CaAsSe₃ (P1, #1) by DFT-HSE06 → calculated width of the largest electronic gap close to E_F 1.894 eV, calculated gap between the highest occupied and lowest unoccupied levels 1.894 eV
Hf2Cr3Si (P63/mmc), La substituting for Hf, 1 in 12 by SOGGA (remark: doubtful: it includes the strain energy of another functional's geometry) → substitution energy E_sub 2.44 eV
Li₃AlGa₂O₆ (C2/m, #12), Ni_Li defect (site 2 of 2), site fraction 1/12 by HSE12s (remark: doubtful) → calculated width of the largest electronic gap close to E_F 2.479 eV
RbLuO₂(112̄0) slab (P6₃/mmc, #194), 6.8 Å thin film by DFT-PBEsol → surface energy γ 0.89 J/m²
CaNbSi2O7 (C2), neutral F interstitial, 33-atom cell, from the pure elements by DFT-HSE06 (remark: doubtful: it includes the strain energy of another functional's geometry) → E_f -3.50 eV
Ta₄W₃ (I4/mmm, #139), Va_W⁰ defect (next to 8 Ta), 35 atoms/cell by DFT-HSE06 → electronic density of states near the Fermi level (within about 0.4 eV) 0.701 states/eV per atom
CaAg₄P₂ (P4₂/mnm, #136) by SCAN → electronic density of states near the Fermi level (within about 0.4 eV) 0.156 states/eV per atom
SrAu₂SnSe₄(010) slab (I222, #23), 7.9 Å thin film by DFT-PBEsol → ionisation energy 5.39 eV
Y₂FePt₃Ge₄ (P4̄m2, #115), Pd_Pt defect (4-fold site), site fraction 1/12 by DFT-HSE06 → electronic density of states near the Fermi level (within about 0.4 eV) 0.333 states/eV per atom
Mg₂In₇(0001) slab (P3̄1m, #162), 7.3 Å thin film by WC (remark: doubtful: the k-mesh, or the interpolation on it, may be too coarse) → electronic density of states near the Fermi level (within about 0.2 eV) 0.553 states/eV per atom
Ti₂Te(100) slab (C2/m, #12), 14.1 Å thin film by PET-OMat-S (machine-learned potential) → surface energy γ 0.65 J/m²
CaYPt₄Sn₂(112̄0) slab (P6̄m2, #187), 6.8 Å thin film by HISS (remark: doubtful) → electronic density of states near the Fermi level (within about 0.2 eV) 0.358 states/eV per atom
Al2PSb (R3m), (11-20) surface, 4.1 Å film by r2SCAN+D3(BJ)-ATM+SOC → calculated lowest direct band-gap energy E_dir 2.092 eV
Sb₄Te₃ (C2/m, #12), As_Sb defect (site 4 of 4), site fraction 1/24 by HSE06+D3(BJ) → substitution energy E_sub 0.43 eV
Hf₆In₅Sb(010) slab (Cmmm, #65), 13.2 Å thin film by DFT-r2SCAN → electronic density of states near the Fermi level (within about 0.2 eV) 0.641 states/eV per atom
MgIrGe (P4/nmm, #129) by DFT-HSE06 → electronic density of states near the Fermi level (within about 0.2 eV) 0.347 states/eV per atom